Simulation summary

When La<sub>4</sub>O<sub>4</sub>SSe (P2/m) (+3.6% biaxial (001) strain at constant perpendicular cell length) is calculated with DFT-PBEsol (remark: doubtful), the conduction-band effective mass is 0.80 mₑ.

We ran DFT-PBEsol on Ga<sub>2</sub>AlN<sub>3</sub> (Cmc2<sub>1</sub>) (under biaxial strain of -2.4% in the (001) plane) and found that its conduction-band effective mass is 0.24 mₑ.

We ran WC on Ga5AlP4As2 (P3m1) (+0.8% uniaxial strain along [11-20]) (remark: doubtful: the result may have an error that comes from the set-up or the analysis) and found that its conduction-band effective mass is 0.22 mₑ.

When Sn2ZrTiO6 (P4mm) is calculated with DFT-PBE (remark: doubtful), the conduction-band effective mass is 0.50 mₑ.

When yavapaiite-type BaGeP<sub>2</sub>O<sub>8</sub> (-3% [100] uniaxial strain) is calculated with DFT-PBE, the conduction-band effective mass is 0.64 mₑ.

When SnGeN<sub>2</sub> (Ima2) (under biaxial strain of +3% in the (010) plane) is calculated with DFT-PBE, the conduction-band effective mass is 0.27 mₑ.

We ran DFT (r2SCAN) on Zr<sub>2</sub>TiGeO<sub>8</sub> (Cm) (under biaxial strain of -1.2% in the (010) plane) (remark: doubtful) and found that its conduction-band effective mass is 5.82 mₑ.

We ran DFT-PBE on Li2CdSiO4 (C2221) and found that its conduction-band effective mass is 0.48 mₑ.